With scalar-relativistic r²SCAN, we obtain for an isolated Br⁰–Tc⁰ atom pair (lowest unrestricted SCF solution located) a net number of unpaired spins at a separation of 2.2 Å of 4.